At the DFT (LDA) level, wurtzite GaN with Gd on 16.7% of the cation sites ((0001) film at +3% biaxial strain, one quasi-random Ga40Gd8N48 cell, uniform polarization reversal through the layered hexagonal structure) shows a Psp (half the switching charge along c) of 109.4 μC/cm2.

According to DFT-PBEsol, wz-Al₀.₆₇Sc₀.₃₃N with a cation-site Y concentration of 8.33% ((0001) film, +3% biaxial strain, Al₂₈Sc₁₆Y₄N₄₈ SQS cell, homogeneous polarization switching via the h-BN-like structure) has a Psp (half the switching charge along c) of 70.1 μC/cm2.

At the r²SCAN+rVV10 level, wz-Al₀.₆₇Sc₀.₃₃N with a cation-site B concentration of 16.7% ((0001) film, +1% biaxial strain, Al₂₄Sc₁₆B₈N₄₈ SQS cell, homogeneous polarization switching via the h-BN-like structure) shows a Psp (half the switching charge along c) of 94.1 μC/cm2, an anion switching displacement relative to the cations (mean) of 0.856 Å and an effective charge of an anion over its travel of -3.02 e.

At the r²SCAN+rVV10 level, wurtzite Al0.67Sc0.33N with Gd on 2.08% of the cation sites (stress-free, one quasi-random Al31Sc16GdN48 cell, uniform polarization reversal through the layered hexagonal structure) shows a Psp (half the switching charge along c) of 109.0 μC/cm2, an anion switching displacement relative to the cations (mean) of 1.050 Å and an effective charge of an anion over its travel of -3.02 e.

According to DFT-r2SCAN, wz-AlN with a cation-site Sc concentration of 25% ((0001) film, -3% biaxial strain, Al₃₆Sc₁₂N₄₈ SQS cell, homogeneous polarization switching via the h-BN-like structure) has a Psp (half the switching charge along c) of 134.2 μC/cm2.

At the DFT (LDA) level, wurtzite AlN with Sc on 16.7% of the cation sites ((0001) film at +3% biaxial strain, one quasi-random Al40Sc8N48 cell, uniform polarization reversal through the layered hexagonal structure) shows a Psp (half the switching charge along c) of 103.7 μC/cm2.